Calculated properties

PBE+D3(BJ) gives trigonal Hf₃Se₆Te₄Zr₂ in #156 a ρ of 7.275 g/cm³, a mean nearest-neighbour (NN) spacing of 2.741 angstrom, a lattice parameter a of 3.769 angstrom, a unit-cell parameter c of 31.58 angstrom and a ⟨d⟩ from the Zr site to its 6 NNs of 2.824 angstrom.
DFT (PBE) predicts that L12 La3In in Pm-3m (+2% biaxial strain in the (110) plane) has a ρ of 6.574 g/cm³, a mean nearest-neighbour (NN) spacing of 3.540 angstrom, a minimum distance from La to its nearest neighbors of 3.540 angstrom, a first-shell La bond distance (max.) of 3.662 angstrom and an out-of-plane strain ε_⊥ for the (110) orientation of -1.409 %.
DFT (PBEsol) gives monoclinic SnWO₅ (tin tungsten oxide) in #6 (remark: without LO-TO splitting) a highest optical phonon frequency at Γ of 877 1/cm.
PBE+U predicts that monoclinic LiMn₃Co₂O₈ (lithium manganese cobalt oxide) in #8 has a largest on-site spin moment of 3.860 Bohr magnetons.